Simulation summary

- Mn2Fe5Ni3 (P2/m): MACE-MPA-0 (machine-learned potential) shear modulus (Hill average) 89.77 GPa, Young's modulus (Hill average) 226.2 GPa, Poisson's ratio (Hill average) 0.260, longitudinal speed of sound in a polycrystal 5.760 km/s, transverse speed of sound in a polycrystal 3.281 km/s, elastic Debye temperature 484.5 K
- Ba2CaRuS6 (I4/m): MACE-MPA-0 (machine-learned potential) shear modulus (Hill average) 20.91 GPa, Young's modulus (Hill average) 55.91 GPa, elastic constant C11 99.73 GPa, elastic constant C12 57.89 GPa, elastic constant C13 28.45 GPa, elastic constant C33 91.20 GPa
- LiVPtHg (F-43m), on the lattice of LiVPtZn: PET-OMat-S+D3(BJ) (machine-learned potential) shear modulus (Hill average) 38.23 GPa, Young's modulus (Hill average) 109.9 GPa, elastic constant C11 302.8 GPa, elastic constant C12 284.9 GPa, elastic constant C44 89.04 GPa, Poisson's ratio (Hill average) 0.437
- Sc5C3N (P6_3mc): r2SCAN shear modulus (Hill average) 40.26 GPa, Young's modulus (Hill average) 109.1 GPa, elastic constant C11 181.2 GPa, elastic constant C12 111.8 GPa, elastic constant C13 90.48 GPa
- CIN (Pmmn): r2SCAN+D3(BJ) shear modulus (Hill average) 5.29 GPa, Young's modulus (Hill average) 13.50 GPa, Poisson's ratio (Hill average) 0.276
- CaClI (C2/m): rev-vdW-DF2 shear modulus (Hill average) 5.69 GPa, Young's modulus (Hill average) 15.10 GPa, Poisson's ratio (Hill average) 0.328
- Hf4CdC2As (P-6m2): MACE-MPA-0 (machine-learned potential) shear modulus (Hill average) 69.08 GPa, Young's modulus (Hill average) 175.7 GPa, elastic constant C11 231.6 GPa, elastic constant C12 89.68 GPa, elastic constant C13 79.73 GPa, elastic constant C33 196.3 GPa
- LiZn2AlSe4 (I-4): SevenNet-l3i5 (machine-learned potential) shear modulus (Hill average) 19.05 GPa, Young's modulus (Hill average) 50.38 GPa, elastic constant C11 62.22 GPa, elastic constant C12 40.46 GPa, elastic constant C13 39.09 GPa, elastic constant C33 64.40 GPa
- LaZnGa2Al4 (P4/mmm): MACE-MPA-0 (machine-learned potential) shear modulus (Hill average) 37.83 GPa, Young's modulus (Hill average) 95.99 GPa, elastic constant C11 108.5 GPa, elastic constant C12 37.27 GPa, elastic constant C13 54.62 GPa, elastic constant C33 117.0 GPa
- Zr6Cr (R-3): PET-OMat-S (machine-learned potential) shear modulus (Hill average) 11.59 GPa, Young's modulus (Hill average) 33.26 GPa, elastic constant C11 111.1 GPa, elastic constant C12 80.71 GPa, elastic constant C13 65.99 GPa, elastic constant C33 120.7 GPa
- B4P3As (Amm2), on the lattice of B4P3Sb: r2SCAN shear modulus (Hill average) 142.8 GPa, Young's modulus (Hill average) 304.2 GPa, Poisson's ratio (Hill average) 0.065, longitudinal speed of sound in a polycrystal 9.608 km/s, transverse speed of sound in a polycrystal 6.554 km/s
- Co7MnNi2 (P3m1): MACE-MPA-0 (machine-learned potential) shear modulus (Hill average) 91.14 GPa, Young's modulus (Hill average) 235.7 GPa, elastic constant C11 324.6 GPa, elastic constant C12 146.4 GPa, elastic constant C13 100.8 GPa, elastic constant C33 365.4 GPa
- Ag2CdSnSSe3 (Aem2): PET-OMAD-S (machine-learned potential) shear modulus (Hill average) 12.36 GPa, Young's modulus (Hill average) 34.32 GPa, highest zone-centre vibration of the computed cell 320.9 cm⁻¹, energy relative to the Cm order 32.56 meV/atom, Poisson's ratio (Hill average) 0.388, longitudinal speed of sound in a polycrystal 3.464 km/s
- Eu2H3I (P-3m1): SevenNet-l3i5 (machine-learned potential) shear modulus (Hill average) 19.35 GPa, Young's modulus (Hill average) 49.98 GPa, elastic constant C11 67.75 GPa, elastic constant C12 27.30 GPa, elastic constant C13 22.63 GPa, elastic constant C33 79.15 GPa
- Ba4Hf3RuO12 (P4/mmm): SevenNet-l3i5 (machine-learned potential) shear modulus (Hill average) 93.62 GPa, Young's modulus (Hill average) 234.4 GPa, Poisson's ratio (Hill average) 0.252, longitudinal speed of sound in a polycrystal 5.978 km/s, transverse speed of sound in a polycrystal 3.443 km/s, elastic Debye temperature 466.9 K
- Zn2In2GaGe (P-1), P-1 order with 67% unlike pairs: PET-OMAD-S (machine-learned potential) shear modulus (Hill average) 12.81 GPa, Young's modulus (Hill average) 35.70 GPa, highest zone-centre vibration of the computed cell 183.3 cm⁻¹, Poisson's ratio (Hill average) 0.394, longitudinal speed of sound in a polycrystal 3.204 km/s, transverse speed of sound in a polycrystal 1.340 km/s
- Ca2CrVO6 (C2/m): MACE-MPA-0+D3(BJ) (machine-learned potential) shear modulus (Hill average) 67.36 GPa, Young's modulus (Hill average) 177.5 GPa, Poisson's ratio (Hill average) 0.318, longitudinal speed of sound in a polycrystal 7.742 km/s, transverse speed of sound in a polycrystal 4.001 km/s, elastic Debye temperature 599.4 K
- Ca2HfSc3Ir4 (C222): MACE-MPA-0 (machine-learned potential) shear modulus (Hill average) 22.77 GPa, Young's modulus (Hill average) 62.84 GPa, Poisson's ratio (Hill average) 0.380, longitudinal speed of sound in a polycrystal 3.659 km/s, transverse speed of sound in a polycrystal 1.610 km/s, elastic Debye temperature 193.2 K
- Mn4NbGa3 (I4/mmm): PET-OMat-S (machine-learned potential) shear modulus (Hill average) 49.00 GPa, Young's modulus (Hill average) 132.2 GPa, elastic constant C11 256.0 GPa, elastic constant C12 50.45 GPa, elastic constant C13 130.8 GPa, elastic constant C33 172.9 GPa
- VCr2MgB4 (Pmmm): SevenNet-l3i5 (machine-learned potential) shear modulus (Hill average) 107.7 GPa, Young's modulus (Hill average) 262.0 GPa, Poisson's ratio (Hill average) 0.217, longitudinal speed of sound in a polycrystal 7.787 km/s, transverse speed of sound in a polycrystal 4.682 km/s, elastic Debye temperature 730.4 K
- Rb2Se5 (C2/m): PET-MAD-S 1.6 (machine-learned potential) shear modulus (Hill average) 9.68 GPa, Young's modulus (Hill average) 24.31 GPa, Poisson's ratio (Hill average) 0.256, longitudinal speed of sound in a polycrystal 2.638 km/s, transverse speed of sound in a polycrystal 1.512 km/s, elastic Debye temperature 158.0 K
- silicon diphosphide (Pa-3), on the lattice of GeP2: SevenNet-0 (machine-learned potential) shear modulus (Hill average) 31.91 GPa, Young's modulus (Hill average) 79.99 GPa, elastic constant C11 88.33 GPa, elastic constant C12 36.94 GPa, elastic constant C44 36.88 GPa, Poisson's ratio (Hill average) 0.253
- Hf4BO3 (Pm-3m), on the lattice of Hf4BN3: SevenNet-0 (machine-learned potential) shear modulus (Hill average) 71.05 GPa, Young's modulus (Hill average) 195.8 GPa, elastic constant C11 465.9 GPa, elastic constant C12 168.9 GPa, elastic constant C44 41.22 GPa, Poisson's ratio (Hill average) 0.378
- SrHOI (C2/m): SevenNet-l3i5 (machine-learned potential) shear modulus (Hill average) 6.23 GPa, Young's modulus (Hill average) 17.00 GPa, Poisson's ratio (Hill average) 0.364, longitudinal speed of sound in a polycrystal 2.735 km/s, transverse speed of sound in a polycrystal 1.265 km/s, elastic Debye temperature 145.7 K